First-principles data

With DD-RSH-CAM, we obtain for Rb2CaCl2I2 in I4/mmm (-1% biaxial strain in the (001) plane) a computed electronic band gap of 6.86 eV.
Calculations on monoclinic Na2In3BrCl4 in C2/m with DFT (r2SCAN) (remark: doubtful) yield a conduction-band effective mass of 0.40 m₀.